Computed values

Bi2SnMg in I-42d, P = 3 GPa / mBEEF / volume 34.9 Å³/atom
MoW3Ge2Si6 in Pm / rSCAN / density of states within about 0.4 eV of the Fermi energy 0.124 states/eV per atom